Computed values

| compound | case | theory | remark | minimum bond distance r_min(Ti–O) [angstrom] | Ti-O bond length (max) [angstrom] | Ti–I bond length to the adsorbate [angstrom] |
|---|---|---|---|---|---|---|
| clean anatase-TiO2(101) slab | surface Ti atom (bonded to 5 O, and to I of the adsorbate; 0.8 Å below the adsorbate-free surface's top heavy atom) beside reacted SiH2I2 (split into H2ISi (on O and Ti) and I (on Ti)), θ = 0.86 nm⁻² | r2SCAN+rVV10 | other products may be lower | 1.81 | 2.06 | 3.22 |